When a substitutional boron impurity at the oxygen site (B$_{\mathrm{O}}$) in C-type Y$_{2}$O$_{3}$ is calculated with HSE06 (remark: further charges may be stable), the (+3/+2) thermodynamic transition level above the valence band edge is 3.56 eV, the (+3/+2) thermodynamic transition level below the conduction band edge is 2.10 eV, the (+2/0) thermodynamic transition level above the valence band edge is 4.25 eV, the (+2/0) thermodynamic transition level below the conduction band edge is 1.41 eV, the (0/−1) thermodynamic transition level above the valence band edge is 4.41 eV and the (0/−1) thermodynamic transition level below the conduction band edge is 1.25 eV. When a substitutional lithium impurity at the beryllium site (Li$_{\mathrm{Be}}$) in Be$_{3}$ZnSe$_{4}$ (P$\bar{4}$3m) is calculated with r2SCAN with HSE06 band edges, the (0/−1) thermodynamic transition level above the valence band edge is 0.19 eV and the (0/−1) thermodynamic transition level below the conduction band edge is 3.37 eV. When a substitutional arsenic impurity at the selenium site (As$_{\mathrm{Se}}$) in Te$_{2}$Se (P6$_{3}$mc) is calculated with r2SCAN+rVV10 with HSE06 band edges, the (+1/−1) thermodynamic transition level above the valence band edge is 0.14 eV and the (+1/−1) thermodynamic transition level below the conduction band edge is 0.66 eV. We ran HSE06 on the bromine self-interstitial (Br$_{\mathrm{i}}$) in AuRbBr$_{4}$ (P2$_{1}$/c) and found that its (+1/0) thermodynamic transition level above the valence band edge is 1.32 eV, its (+1/0) thermodynamic transition level below the conduction band edge is 1.11 eV, its (0/−1) thermodynamic transition level above the valence band edge is 1.85 eV and its (0/−1) thermodynamic transition level below the conduction band edge is 0.59 eV. When a substitutional lead impurity at the bismuth site (Pb$_{\mathrm{Bi}}$) in Bi$_{6}$HfO$_{16}$P$_{2}$ (C2) (on the 4c site with fractional coordinates (0.01, 0, 0.35)) is calculated with DD-RSH-CAM, the (+1/−1) thermodynamic transition level above the valence band edge is 1.32 eV and the (+1/−1) thermodynamic transition level below the conduction band edge is 3.65 eV. When an oxygen vacancy (V$_{\mathrm{O}}$) in feldspar-type Ga$_{2}$SrSi$_{2}$O$_{8}$ is calculated with DD-RSH-CAM (remark: further charges may be stable), the (+2/0) thermodynamic transition level above the valence band edge is 4.38 eV and the (+2/0) thermodynamic transition level below the conduction band edge is 4.13 eV. We ran HSE06 on a gallium vacancy (V$_{\mathrm{Ga}}$) in GaIn$_{3}$N$_{4}$ (Cm) and found that its (+3/+1) thermodynamic transition level above the valence band edge is 0.64 eV, its (+3/+1) thermodynamic transition level below the conduction band edge is 0.38 eV, its (+1/0) thermodynamic transition level above the valence band edge is 1.02 eV and its (+1/0) thermodynamic transition level below the conduction band edge is 0.00 eV. When a substitutional carbon impurity at the oxygen site (C$_{\mathrm{O}}$) in wolframite-type WZnO$_{4}$ (on the 4g position, fractional coordinates 0.28, 0.39, 0.06) is calculated with HSE06 (remark: further charges may be stable), the (+4/+2) thermodynamic transition level above the valence band edge is 2.45 eV, the (+4/+2) thermodynamic transition level below the conduction band edge is 1.93 eV, the (+2/0) thermodynamic transition level above the valence band edge is 2.79 eV, the (+2/0) thermodynamic transition level below the conduction band edge is 1.59 eV, the (0/−2) thermodynamic transition level above the valence band edge is 3.02 eV and the (0/−2) thermodynamic transition level below the conduction band edge is 1.36 eV.